| Compound | System | Theory | Remark | Result |
|---|---|---|---|---|
| an isolated pair of neutral Ar and Fe atoms | lowest electronic state found, relative to the separate atoms | scalar-relativistic r²SCAN | not checked against measurements | interatomic potential at 1.1 Å 44.92 eV; interatomic potential at 1.2 Å 29.98 eV; interatomic potential at 1.3 Å 19.93 eV; interatomic potential at 1.4 Å 13.26 eV; interatomic potential at 1.5 Å 8.890 eV; interatomic potential at 1.6 Å 6.071 eV |
| In–Tl pair (neutral atoms, isolated) | lowest potential curve found, separated-atom asymptote set to zero | scalar-relativistic Hartree-Fock | not checked against measurements; lacks spin-orbit coupling, which matters here | interatomic potential at 1.2 Å 148.9 eV; interatomic potential at 1.3 Å 97.19 eV; interatomic potential at 1.4 Å 63.56 eV; interatomic potential at 1.5 Å 41.84 eV; interatomic potential at 1.6 Å 27.70 eV; interatomic potential at 1.8 Å 12.22 eV |
| Ba–Tl pair (neutral atoms, isolated) | lowest potential curve found, separated-atom asymptote set to zero | scalar-relativistic r²SCAN | not checked against measurements; lacks spin-orbit coupling, which matters here | interatomic potential at 2 Å 8.714 eV; interatomic potential at 2.2 Å 4.016 eV; interatomic potential at 2.4 Å 1.359 eV; interatomic potential at 2.6 Å -0.074 eV; interatomic potential at 2.8 Å -0.788 eV |
| an isolated pair of neutral Ca and Pt atoms | lowest electronic state found, relative to the separate atoms | scalar-relativistic MP2 | not checked against measurements; lacks spin-orbit coupling, which matters here | interatomic potential at 1 Å 144.7 eV; interatomic potential at 1.1 Å 89.77 eV; interatomic potential at 1.2 Å 55.43 eV; interatomic potential at 1.3 Å 33.50 eV; interatomic potential at 1.4 Å 19.42 eV; interatomic potential at 1.5 Å 10.42 eV |
| I–Bi pair (neutral atoms, isolated) | lowest potential curve found, separated-atom asymptote set to zero | scalar-relativistic MP2 | not checked against measurements; lacks spin-orbit coupling, which matters here | interatomic potential at 1.2 Å 168.5 eV; interatomic potential at 1.3 Å 113.0 eV; interatomic potential at 1.4 Å 76.76 eV; interatomic potential at 1.5 Å 52.40 eV; interatomic potential at 1.6 Å 35.65 eV; interatomic potential at 1.8 Å 15.71 eV |
| Sr–Y pair (neutral atoms, isolated) | lowest potential curve found, separated-atom asymptote set to zero | scalar-relativistic r²SCAN | not checked against measurements | interatomic potential at 1.3 Å 65.47 eV; interatomic potential at 1.4 Å 45.35 eV; interatomic potential at 1.5 Å 31.41 eV; interatomic potential at 1.6 Å 21.76 eV; interatomic potential at 1.8 Å 10.42 eV; interatomic potential at 2 Å 5.018 eV |
| Xe–Bi pair (neutral atoms, isolated) | lowest potential curve found, separated-atom asymptote set to zero | scalar-relativistic ωB97M-V | not checked against measurements; lacks spin-orbit coupling, which matters here | interatomic potential at 3.25 Å 0.378 eV; interatomic potential at 3.5 Å 0.151 eV; interatomic potential at 3.75 Å 0.047 eV; interatomic potential at 4 Å 0.004 eV |
| B–Cl pair (neutral atoms, isolated) | lowest potential curve found, separated-atom asymptote set to zero | scalar-relativistic PBE0 | not checked against measurements | interatomic potential at 0.07 Å 10969.3 eV; interatomic potential at 0.1 Å 6508.7 eV; interatomic potential at 0.125 Å 4584.4 eV; interatomic potential at 0.15 Å 3401.7 eV; interatomic potential at 0.2 Å 2075.3 eV; interatomic potential at 0.25 Å 1360.5 eV |
| Na–Al pair (neutral atoms, isolated) | lowest potential curve found, separated-atom asymptote set to zero | scalar-relativistic PBE0 | not checked against measurements | interatomic potential at 0.8 Å 93.61 eV; interatomic potential at 0.9 Å 57.38 eV; interatomic potential at 1 Å 36.60 eV; interatomic potential at 1.1 Å 24.39 eV; interatomic potential at 1.2 Å 16.95 eV; interatomic potential at 1.3 Å 12.22 eV |
| Cl–Sn pair (neutral atoms, isolated) | lowest potential curve found, separated-atom asymptote set to zero | scalar-relativistic r²SCAN | not checked against measurements | interatomic potential at 0.25 Å 8925.4 eV; interatomic potential at 0.3 Å 5963.1 eV; interatomic potential at 0.35 Å 4072.8 eV; interatomic potential at 0.4 Å 2855.4 eV; interatomic potential at 0.45 Å 2068.9 eV; interatomic potential at 0.5 Å 1542.0 eV |
| an isolated pair of neutral F and Sr atoms | lowest electronic state found, relative to the separate atoms | scalar-relativistic LDA | not checked against measurements | interatomic potential at 1 Å 47.68 eV; interatomic potential at 1.1 Å 28.16 eV; interatomic potential at 1.2 Å 16.04 eV; interatomic potential at 1.3 Å 8.052 eV; interatomic potential at 1.4 Å 2.624 eV; interatomic potential at 1.5 Å -1.052 eV |
| Ca–Cr pair (neutral atoms, isolated) | lowest potential curve found, separated-atom asymptote set to zero | scalar-relativistic CCSD(T) | not checked against measurements | interatomic potential at 0.6 Å 539.5 eV; interatomic potential at 0.7 Å 297.6 eV; interatomic potential at 0.8 Å 173.5 eV; interatomic potential at 0.9 Å 111.1 eV; interatomic potential at 1 Å 72.01 eV; interatomic potential at 1.1 Å 46.88 eV |